[DFT (PBEsol)] C14 TiZn2(10-12) slab [P63/mmc, no. 194]: surface energy σ = 1.9 J m-2
[r2SCAN meta-GGA] hexagonal Mn3Ir(10-10) slab [P63/mmc, no. 194]: surface energy σ = 1.7 J m-2
[r2SCAN meta-GGA] CuPdS2 [P42/mmc], (100) surface: surface energy σ = 0.6 J m-2
[r2SCAN meta-GGA] hexagonal MnAl5(11-20) slab [P-62m, no. 189]: surface energy σ = 1.1 J m-2
[r2SCAN+rVV10] Cu7S4 [Pnma], (101) surface: surface energy σ = 0.5 J m-2
[r2SCAN meta-GGA] orthorhombic Ta5B6(010) slab [Cmmm, no. 65]: surface energy σ = 3.9 J m-2
[r2SCAN meta-GGA] orthorhombic LaIr2Ga3(110) slab [Cmcm, no. 63]: surface energy σ = 1.4 J m-2
[r2SCAN meta-GGA] monoclinic CuCdGaS3(010) slab [Cm, no. 8]: surface energy σ = 0.4 J m-2
[r2SCAN meta-GGA] rhombohedral Cu3ScSe3(0001) slab [R-3, no. 148]: surface energy σ = 0.3 J m-2
[r2SCAN meta-GGA] orthorhombic ReCoBe(011) slab [Imma, no. 74]: surface energy σ = 3.0 J m-2
[r2SCAN meta-GGA] Nd2PdAu2 [C2/m], (11-3) surface: surface energy σ = 0.9 J m-2
[r2SCAN meta-GGA] orthorhombic Sc3Mn4Ge4(001) slab [Immm, no. 71]: surface energy σ = 1.6 J m-2
[r2SCAN meta-GGA] MgSnP2 [I-42d], (211) surface: surface energy σ = 0.9 J m-2
[r2SCAN meta-GGA] monoclinic ordered ZnTe0.5S0.5(30-1) slab [Cm, no. 8]: surface energy σ = 0.4 J m-2
[r2SCAN+rVV10] C18H5BO2NSClF10 [P-1], (100) surface: surface energy σ = 0.1 J m-2
[r2SCAN+rVV10] orthorhombic Tm2NiSn6(150) slab [Cmmm, no. 65], no spin: surface energy σ = 1.1 J m-2
[r2SCAN meta-GGA] half-Heusler lithium magnesium nitride(211) slab: surface energy σ = 1.6 J m-2
[r2SCAN meta-GGA] BaHgS2 [Pmc21], (101) surface: surface energy σ = 0.5 J m-2
[r2SCAN meta-GGA] cubic Fe2ReAl(211) slab [Fm-3m, no. 225]: surface energy σ = 2.6 J m-2
[r2SCAN meta-GGA] trigonal LaMg2Bi2(0001) slab [P-3m1, no. 164]: surface energy σ = 0.5 J m-2
[DFT (PBEsol)] B2 TbZn(211) slab: surface energy σ = 1.3 J m-2
[r2SCAN+rVV10] orthorhombic Sm4InSe2(130) slab [Cmcm, no. 63]: surface energy σ = 0.9 J m-2
[r2SCAN meta-GGA] orthorhombic Ti3Be2Si3(131) slab [Cmcm, no. 63]: surface energy σ = 2.0 J m-2
[r2SCAN meta-GGA] Sc4Zr3O12 [P-1], (1-20) surface: surface energy σ = 1.2 J m-2
[r2SCAN+rVV10] orthorhombic HfTi2N4(130) slab [Cmcm, no. 63]: surface energy σ = 1.9 J m-2
[r2SCAN meta-GGA] Ba2Sb2O7 [Imma], (100) surface: surface energy σ = 1.6 J m-2
[r2SCAN meta-GGA] cubic sodium hexafluoroantimonate(100) slab [Fm-3m, no. 225]: surface energy σ = 0.1 J m-2
[r2SCAN meta-GGA] orthorhombic NbNiAl(100) slab [Amm2, no. 38]: surface energy σ = 2.2 J m-2
[r2SCAN meta-GGA] ZnGeAsP [I212121], (121) surface: surface energy σ = 0.9 J m-2
[r2SCAN+U] cubic Ba2NiUO6(111) slab [Fm-3m, no. 225] (remark: may be polar): surface energy σ = 1.4 J m-2
[r2SCAN meta-GGA] cubic MnCu4Sn(311) slab [F-43m, no. 216]: surface energy σ = 1.5 J m-2
[r2SCAN+rVV10] orthorhombic MgCoNi(101) slab [Amm2, no. 38]: surface energy σ = 2.0 J m-2